GGA-PBEsol gives tetragonal Ag5Al3 [P4/mmm, tetragonal] (remark: without LO-TO splitting) a highest zone-center phonon of 274 cm-1.
SevenNet-0 (machine-learned potential) gives hexagonal WRh3 [P63/mmc, hexagonal] a lowest optical phonon at the zone centre (negative if imaginary) of 67.04 cm⁻¹.
r²SCAN predicts that orthorhombic TaW2MoP4 [Amm2, orthorhombic] has a density of states within about 0.2 eV of the Fermi level of 0.359 states/eV per atom.
DSH gives orthorhombic MgB2C2 [Pnnm, orthorhombic] (at 10 GPa) a calculated smallest direct gap of 2.781 eV.
HSE predicts that SnHf2SiO8 [P2/m] has a mean distance from the Hf site to its 6 nearest neighbours of 2.072 Å.
GGA-PBEsol gives triclinic BaAgO4 [P-1, triclinic] (remark: doubtful: it relaxed to a cell whose proportions differ from the given one's by over 8%) a volume of 15.7 Å³/atom.
r²SCAN gives Li2CdSiTe4 [I-42m] a density of 4.512 g/cm³, a mean distance to the nearest neighbour of 2.620 Å, a lattice constant a of 6.223 Å, a lattice constant c of 12.64 Å and a mean distance from the Li site to its 4 nearest neighbours of 2.729 Å.
DFT-LDA gives trigonal Mg2Ga2Se5 [P-3m1, trigonal] an electron effective mass of 0.09 m_e.